Computed values

compound & case & method & remark & standard deviation of the complete electron paramagnetic resonance line shape from hyperfine coupling to indium, gallium and hydrogen nuclei [mT] & standard deviation σ of the entire In, Ga and H hyperfine pattern in ESR after removing the nucleus with the largest contribution [mT] & spin participation ratio (as a fraction of a cell of about 160 atoms) \\
\hline
amorphous phase of In-Ga-Zn-O with 5:1:6 cation stoichiometry & O vacancy holding one H (charge 0; as H on metal; the missing O was bonded to 2 In and 2 Zn; nearest metals In at 2.0 Å, Zn at 2.0 Å, In at 2.2 Å, Zn at 2.7 Å and Ga at 3.6 Å) & LAK on r2SCAN geometries & not checked against measurements; a learned potential made the glass; this form is never the stable one in HSE06 & 504.7 & 14.9 & 0.030 \\